{"compound": "ZrWGe", "space_group": "Pnma", "method": "HSE03", "density of states within about 0.4 eV of the Fermi level [states/eV per atom]": 0.343}